Computed values

crystal; case; theory; remark; result
a Ga dangling bond (backed by three N) near the interface of SiO2 on the polar faces of Al0.25Ga0.75N; 0.6 Å into the Al0.25Ga0.75N from interface 1, the metal face, (0001), of Al0.25Ga0.75N against SiO2, total charge 0, reaction: among the atoms of Ga• + HF, a step that breaks O-H and forms O-H; HSE06 hybrid DFT; "one path at one site in one model; a more direct path may be much lower; not checked against measurements"; saddle-point energy relative to the neutral dangling bond and HF at infinite separation 0.38 eV
interface between Si2N2O and Si(001); Si dangling bond (backed by three Si, a centre of the Pb family) near the interface, 0.8 Å into the Si from interface 1, total charge 0, reaction: Si• + HF → Si-F + H; r2SCAN+rVV10; "one path at one site in one model; the released atom ends up bonded, not free; an end point may not be fully relaxed; not checked against measurements"; "saddle-point energy relative to the neutral dangling bond and HF at infinite separation 0.88 eV; energy of the reaction-path end point relative to the neutral dangling bond and HF at infinite separation -0.92 eV; reaction energy referenced to isolated reactants, with the products fully separated 0.39 eV"
As dangling-bond centre with one As, one Ga and one In neighbour near the interface of Al2O3 and As-terminated In0.5Ga0.5As(001); 1.4 Å into the In0.5Ga0.5As from interface 2, the lower As-terminated (001) face of In0.5Ga0.5As against Al2O3, total charge 0, reaction: among the atoms of As• + HF, a step that breaks As-H and forms As-H; r2SCAN+rVV10; "one path at one site in one model; a more direct path may be much lower; more than one step, with one saddle converged; not checked against measurements"; saddle-point energy relative to the neutral dangling bond and HF at infinite separation 0.32 eV
threefold-coordinated Si atom (C_3≡Si•) near the interface of SiO2 on polar 4H-SiC faces; 0.8 Å into the 4H-SiC from interface 1, the Si face, (0001), of 4H-SiC against SiO2, total charge 0, reaction: Si• + HF → Si-F + H; HSE06 hybrid DFT; "one path at one site in one model; the released atom ends up bonded, not free; more than one step, with one saddle converged; not checked against measurements"; saddle-point energy relative to the neutral dangling bond and HF at infinite separation 1.06 eV
a Si dangling bond (backed by two Ge and one Si) near the interface of HfO2/SiO2 on Si0.75Ge0.25(001) strained to Si; 0.6 Å into the Si0.75Ge0.25 from interface 4, the lower (001) face of Si0.75Ge0.25 against SiO2, total charge 0, reaction: Si• + HF → Si-F + H; RPBE; "one path at one site in one model; a route with other bond changes is lower; the released atom ends up bonded, not free; not checked against measurements"; saddle-point energy relative to the neutral dangling bond and HF at infinite separation 1.89 eV